Calculations on Ti2CoCu [P4/mmm] (+1% (100) biaxial strain) with GGA-PBE yield a mean density of states in a window of roughly ±0.2 eV centred on EF of 1.214 states/eV per atom, a mean magnitude of the group velocity on the Fermi surface of 2.407 10⁵ m/s, a spin polarization around the Fermi energy of 4.20 % and a maximum site-projected spin moment of 0.543 μ_B.
With GGA-PBE, we obtain for Ni2AuSn [Cmcm] a mean density of states in a window of roughly ±0.2 eV centred on EF of 0.540 states/eV per atom.
Calculations on PtNiGe [I-4m2] with PW91 yield a mean density of states in a window of roughly ±0.2 eV centred on EF of 0.328 states/eV per atom and a mean magnitude of the group velocity on the Fermi surface of 8.199 10⁵ m/s.
With rev-vdW-DF2, we obtain for WTaSTe3 [P3m1] a mean density of states in a window of roughly ±0.2 eV centred on EF of 0.742 states/eV per atom.
Calculations on copper antimony disulfide [R3m] with r2SCAN meta-GGA yield a mean density of states in a window of roughly ±0.2 eV centred on EF of 0.547 states/eV per atom and a mean magnitude of the group velocity on the Fermi surface of 4.632 10⁵ m/s.
Calculations on ordered NiGe0.25Si0.75 [R3] (+2.4% (0001) biaxial strain) with rVV10 yield a mean density of states in a window of roughly ±0.2 eV centred on EF of 0.366 states/eV per atom.
Calculations on PbRu2SnO6 [P4/mmm] with r2SCAN meta-GGA yield a mean density of states in a window of roughly ±0.2 eV centred on EF of 0.301 states/eV per atom, a spin polarization around the Fermi energy of -47.14 % and a maximum site-projected spin moment of 1.115 μ_B.
Calculations on Pt2Al3 [P-3m1] (at 12 GPa) with GGA-PBE yield a mean density of states in a window of roughly ±0.2 eV centred on EF of 0.164 states/eV per atom.